Crystal & Space group & System & Method & Seebeck coefficient at 900 K and a carrier concentration of 1e+18 cm⁻³ [uV/K] & Seebeck coefficient at 900 K and a carrier concentration of 1e+19 cm⁻³ [uV/K] & Seebeck coefficient at 900 K and a carrier concentration of 1e+20 cm⁻³ [uV/K] \\
\hline
Cu₂In₂TeS₃ & C2, no. 5 & electrons in the conduction band & HSE06 + spin-orbit coupling & -388 & -204 & -76 \\